First-principles data

tetragonal SrPdBi2 in P4/nmm
functional: r²SCAN+rVV10
wavelength (dip in reflectance): 450 nm
reflectance (dip in reflectance): 25 %

monoclinic Ca2CuGa2 in C2/m
functional: r2SCAN
reflectance (450 nm): 55 %
reflectance (550 nm): 56 %
reflectance (633 nm): 61 %
reflectance (650 nm): 62 %

HfZr6Rh2 in C2/m
functional: r2SCAN
shear modulus: 42.1 GPa
Young's modulus: 113 GPa
Poisson ratio: 0.34
density: 8.45 g/cm³
hydrostatic bulk modulus: 117 GPa
universal anisotropy index: 0.31

rhombohedral RaAl2O(BO3)2 in R32
functional: r²SCAN + spin-orbit coupling
valence spin splitting: 1 meV
valence spin splitting coefficient α: 0.05 eV Å
conduction spin splitting: 0.00 meV

rhombohedral Tl3Sc3ZrTe8 in R-3m
functional: r²SCAN+rVV10
band centre from the valence band top (filled shells, Zr 4d): -3.16 eV
electrons per atom (filled shells, Te 5s): 1.7
band centre from the valence band top (filled shells, Te 5s): -11.40 eV
electrons per atom (filled shells, Te 5p): 4.6
band centre from the valence band top (filled shells, Te 5p): -2.90 eV

Hf2Ti3Sb2 in C2/m
functional: r2SCAN
energy of formation: -0.45 eV/atom

monoclinic (Cl3)(AsF6) in P21/c
functional: r²SCAN+rVV10 shifted to the HSE06 gap
refractive index at long wavelengths: 1.64
electronic permittivity: 2.70
refractive index at 589 nm: 1.68
birefringence at long wavelengths: 0.233
birefringence at 589 nm: 0.261
Abbe number: 28

YMnSn2 in Pbam
functional: r2SCAN
sizes of spin moments (with spin-orbit coupling, Mn): 3.92 μB
net spin moment (with spin-orbit coupling): 3.77 μB per formula unit

Ag2Sn2Te3 in P21/c
functional: HSE06
calculated band gap with spin-orbit coupling: 0.00 eV

hexagonal V4InC2S in P-6m2
functional: r2SCAN
energy of formation: -0.66 eV/atom

tetragonal Na2SrV4O12 in P4/nbm
functional: r2SCAN
mean Bader charge (Na): 0.90 e
mean Bader charge (Sr): 1.70 e
mean Bader charge (V): 2.26 e
mean Bader charge (O): -1.05 e

monoclinic CuSO4 in C2/c
functional: r2SCAN
energy of formation: -1.21 eV/atom
experimental value: CuSO4 (orthorhombic, Pnma): formation enthalpy -769.9 kJ/mol, or -1.33 eV/atom (298 K)